First-principles data

BaMoSe₃ (No. 194) (at 4 gigapascals) was studied in HSE06, where its maximum local spin moment equals 1.501 μ_B.